Simulation summary

(2×1)-reconstructed Ge(100) surface with each dimer atom capped by a single H, etch step Br2(g) → Br (held as an anion, near the surface but with no covalent bond to it) + Br (on a further Ge and a further Ge), with the surface's Ge-Ge parted (the first reaction of Br2 near the Ge-Ge back bond of (*Ge)2GeBr2; once the site has reacted with 1 HBr), 1.28 nm² cell / rev-vdW-DF2//r²SCAN+rVV10 (remark: not checked against measurements) / initial-state adsorption energy E_ad (negative for binding): -0.53 eV / ΔE (separated reactants → product): -0.78 eV
the reaction SiCl2* → SiCl* + Cl* on Si-terminated Mo3Si(110) precovered with 14.8 F per nm², 1.35 nm² cell / r²SCAN+rVV10//rev-vdW-DF2 (remark: the same calculation in rev-vdW-DF2 missed its lab check on clean surfaces' barriers; the layer has a lower arrangement that the search missed; the barrier may be too high, as the path starts above the reactants' lowest state; the surface itself rearranges; counts from the reactant's rearranged layer; the top may be too high, as its layer is in a higher form than the reactant's; may include a further rebuilding of the surface; only an estimate, as no saddle converged) / transition-state destabilisation relative to the clean surface, both energies referenced to the gas (positive = less stable): 1.33 eV
GaAs in F4̄3m, No. 216, Ni interstitial at the Ga core of the perfect 60° dislocation, Burgers vector 1/2⟨110⟩, line along ⟨110⟩, glide plane (111), core structure: glide set, with a 5/7 ring and a single period, one defect per 16.0 Å of line / HSE06 on r²SCAN geometries (remark: the same calculation in r2SCAN missed its lab check in Si) / binding energy to the dislocation in charge state 0 (positive = attractive): 0.77 eV
β-Ga₂O₃, complex formed by a Mg dopant on a Ga site and a N dopant on an O site, charge +3, at a 6-fold site of Ga and a 3-fold site of O, C1 symmetry, local vibrational mode: the 2nd highest of 2, an asymmetric O-N-O stretch / r2SCAN meta-GGA / mode kinetic energy fraction on the defect N: 0.63 / squared amplitude of the normalised mass-weighted eigenvector on one O atom at a distance of 1.36 Å from the defect N: 0.18 / squared amplitude of the normalised mass-weighted eigenvector on one O atom at a distance of 1.35 Å from the defect N: 0.13